First-principles data

Compound & Space group & Functional & Magnetic moment [μB per atom] \\
\hline
PuCe3Cs3Se8 & R-3m, no. 166 & r2SCAN+rVV10 & 0.47 \\
NiCd2TeO6 & P2_1/c, no. 14 & r2SCAN+U & 0.00 \\
In4Cu2Sc3 & C2/m, no. 12 & r2SCAN & 0.15 \\
Ni13Co2 & P-1, no. 2 & r2SCAN & 0.87 \\
Ni5GeO10B2 & Pmc2_1, no. 26 & r2SCAN+U & 0.11 \\
Ga4Ni2Ti3 & C2/m, no. 12 & r2SCAN & 0.21 \\
GaCo2Se4 & Fd-3m, no. 227 & r2SCAN & 0.14 \\
Pu3TlCs4O12 & I4/mmm, no. 139 & r2SCAN+U & 0.15 \\
Ta3MnSe8 & Imm2, no. 44 & r2SCAN+rVV10 & 0.11 \\
Ba2Sc2Mg15 & R-3m & r2SCAN & 0.09 \\
Sn2ScLa9 & P4/mmm, no. 123 & r2SCAN & 0.00 \\
Ga2AgSe4 & I-4, no. 82 & r2SCAN+rVV10 & 0.09 \\
Cu6OF11 & Amm2, no. 38 & r2SCAN & 0.28 \\
Co2SeO3F2 & Pnma, no. 62 & r2SCAN+U & 0.00 \\
Mn2ZrC2 & P-3m1, no. 164 & r2SCAN & 0.00 \\
LiTlCuF6 & C2/c & r2SCAN+U & 0.00 \\